Computed values

Bi(HSeO3)(SeO3) in Cmc21 | r2SCAN+D4 | calculated E<sub>gap</sub>: 4.21 eV